DFT results

According to r2SCAN+rVV10, trigonal H6 Mg1 Sr2 [P-3m1, trigonal] has an energy cost of H2 loss of 0.98 eV per molecule.